With HSE06, we obtain for intermetallic ZrTiZnIn (space group P4mm) a density of states N(E) averaged over approximately EF ± 0.2 eV of 0.807 states/eV per atom and an average Fermi velocity of 2.914 10⁵ m/s.

With r2SCAN, we obtain for intermetallic SrPd₅ (space group P6/mmm) a density of states N(E) averaged over approximately EF ± 0.2 eV of 0.873 states/eV per atom.

Calculations on intermetallic IrTiCu₆ (space group P4/mmm) with HSE06 yield a density of states N(E) averaged over approximately EF ± 0.2 eV of 0.613 states/eV per atom.

With PBEsol, we obtain for intermetallic Ir₂CuAl₄ (space group R3̄m) (sheared by +2.25% between the [11̄00] and [112̄0] axes) a density of states N(E) averaged over approximately EF ± 0.2 eV of 0.258 states/eV per atom, an E_strained − E_unstrained of 1.771 meV atom⁻¹ and a σ_shear of 1.747 GPa.

With LAK, we obtain for YV2Ga2 (space group I4/mmm) a density of states N(E) averaged over approximately EF ± 0.2 eV of 0.848 states/eV per atom.

With LDA, we obtain for intermetallic CaZr₂Ni₂ (space group I4/mmm) a density of states N(E) averaged over approximately EF ± 0.2 eV of 0.570 states/eV per atom.

Calculations on hafnium sulfide (Hf₃S) (space group R3̄c) with LDA yield a density of states N(E) averaged over approximately EF ± 0.2 eV of 0.671 states/eV per atom.

Calculations on zirconium molybdenum nitride (ZrMoN) (space group Pmn2₁) (at the lattice parameters of TiMoN) with HSE06 yield a density of states N(E) averaged over approximately EF ± 0.2 eV of 0.391 states/eV per atom.

Calculations on nickel gallium silicide (Ni₃GaSi₂) (space group P6/mmm) with AM05 yield a density of states N(E) averaged over approximately EF ± 0.2 eV of 0.338 states/eV per atom.

Calculations on MoMn2Pt (space group P4/mmm) with optB88-vdW (remark: doubtful) yield a density of states N(E) averaged over approximately EF ± 0.2 eV of 0.868 states/eV per atom, an average Fermi velocity of 3.745 10⁵ m/s, a spin polarisation in the vicinity of the Fermi level of -33.55 % and a largest local spin magnetic moment μ_spin of 1.274 μB.

With r2SCAN, we obtain for intermetallic NbCo₅ (space group P6̄2m) (at the lattice parameters of MnCo₅) a density of states N(E) averaged over approximately EF ± 0.2 eV of 1.021 states/eV per atom, a spin polarisation in the vicinity of the Fermi level of -39.33 % and a largest local spin magnetic moment μ_spin of 1.557 μB.

Calculations on Hf2RhNi (space group P4/mmm) with PBEsol yield a density of states N(E) averaged over approximately EF ± 0.2 eV of 0.961 states/eV per atom.